DFT results

* orthorhombic Al2RhMg (Cmcm, No. 63): r²SCAN Rh 4d partial density of states at the Fermi level per eV per Rh atom 0.34, Al 3p partial density of states at the Fermi level per eV per Al atom 0.43
* rhombohedral Na3PO3Se (R3c, No. 161): r²SCAN mean Bader charge on sodium atoms 0.88 e, mean Bader charge on phosphorus atoms 3.19 e, mean Bader charge on oxygen atoms -1.61 e, mean Bader charge on selenium atoms -1.00 e
* hexagonal Zn6PtIr2 (P6/mmm, No. 191): r²SCAN principal EFG component Vzz at the Zn site 3.20 ×10²¹ V/m², asymmetry parameter of the electric field gradient at Zn 0.80, unsigned quadrupole coupling constant (QCC) of Zn 9.43 MHz, highest-frequency Zn NQR line 2.57 MHz
* orthorhombic Re4LaGeSi (Amm2, No. 38): r²SCAN optical absorption per unit volume of a small spherical particle in water between 400 and 700 nm 6.4 μm²/μm³, optical absorption per unit volume of a small spherical particle in water between 700 and 1350 nm 4.7 μm²/μm³
* tetragonal Sr(OH)Cl·2H2O (P4/nmm, No. 129): r2SCAN+rVV10 effective mass of electrons 0.47 m0
* Mg2Ga4Sn (P-1): r²SCAN cell volume per atom 21 Å³/atom
* cubic TiNi2Ge (Fm-3m, No. 225): r²SCAN cell volume per atom 12 Å³/atom
* K2WCl4F2 (C2/m): r2SCAN+U+rVV10 NN W–F separation 1.94 Å, NN W–Cl separation 2.41 Å, NN K–F separation 2.70 Å